| Formula | Symmetry | System | Theory | Total magnetic moment per atom [Bohr magnetons per atom] |
|---|---|---|---|---|
| EuGaO3 | C2/m | -0.8% uniaxial strain along [100] | DFT (PBEsol) | 1.20 |
| Co₇Fe₈Pt | P4/mmm, No. 123 | - | DFT (PBE) | 2.17 |
| NiPd | P-6m2 | - | DFT (PBEsol) | 0.53 |
| Cr₂O₆RbY | P4/mmm, No. 123 | FM spin arrangement | DFT (PBE) | 0.40 |
| BiCo₄In | P6̄m2, No. 187 | - | WC | 0.61 |
| Mg3Mn3CoO8 | C2/m | - | r2SCAN meta-GGA | 0.29 |
| ordered Ni₃Ga₀.₅Al₀.₅ | P4/mmm, No. 123 | under an applied pressure of 1.5 GPa | WC | 0.16 |
| Co₆TaTi | P4/mmm, No. 123 | biaxially strained by +4.5% in the (100) plane | WC | 0.55 |
| CoFe₆Mn | P4/mmm, No. 123 | 0% unlike-species pairs, P4/mmm ordering | DFT (PBE) | 2.04 |
| Fe₆GaLu₃Ni₂ | P6₃/mmc, No. 194 | - | DFT (PBE) | 0.99 |
| Fe₂Ni | P3̄m1, No. 164 | - | WC | 1.84 |
| Fe₂Ge₂O₅ | P3̄m1, No. 164 | - | rev-vdW-DF2 | 0.78 |
| Mn₂O₈TiV₂ | P2₁/c, No. 14 | - | PBE+U | 0.00 |
| As₂Cl₁₂Cs₄Mn | R3̄m, No. 166 | -0.75% strain applied along the [11̄00] axis | DFT (PBEsol) | 0.26 |
| FeMnNi₃Pd₃ | P4mm, No. 99 | biaxially strained by -1.5% in the (001) plane | DFT-LDA | 1.13 |
| BaNi₂O₈P₂ | R3̄, No. 148 | under biaxial strain of +1.5% in the (101̄0) plane, other dimensions fixed | r2SCAN meta-GGA | 0.00 |
| Cu₂MnO₅Si | P4/nmm, No. 129 | - | PBE+U | 0.33 |
| GaCrP | P-62m | +1.6% uniaxial strain along [1-100], other dimensions held | DFT (PBE) | 0.28 |
| Cr₃Cu₂La₂O₁₀ | I4/mmm, No. 139 | - | PBE+U | 0.00 |
| CoFe₇Ni₅Pt | P4mm, No. 99 | - | WC | 1.65 |
| Mn6Pt5Cu | Pmmm | - | DFT (PBEsol) | 2.13 |
| MnSb2F12 | P-1 | - | mBJ | 0.33 |
| FeAl | Pm-3m | -1% biaxial strain in the (110) plane | DFT (PBEsol) | 0.35 |
| FeMnO₆Y₂ | Fm3̄m, No. 225 | - | PBE+U | 0.81 |
| Bi₂FeO₆Ru | R3, No. 146 | - | DFT (PBE) | 0.38 |
| Ba₄Hf₃O₁₂V | P4/mmm, No. 123 | - | r2SCAN meta-GGA | 0.05 |
| EuGd₂O₃ | Imm2, No. 44 | under uniaxial strain of +4.5% in the [100] direction, other dimensions fixed | DFT (PBE) | 0.00 |
| BiFe₂LaO₆ | R3, No. 146 | under biaxial strain of +2% in the (0001) plane, other dimensions fixed | DFT (PBE) | 0.00 |
| C₂CrNTi₂ | I4mm, No. 107 | - | SCAN | 0.36 |
| Ca₄Fe₆O₁₃ | Fmm2, No. 42 | - | PBE+U | 0.00 |
| Na3MnCPO7 | P21/m | +1.6% uniaxial strain along [010], other dimensions held | mBJ | 0.38 |
| iron(III) fluoride (FeF₃) | Pm3̄m, No. 221 | biaxially strained by +1.6% in the (001) plane | PBE+U | 1.25 |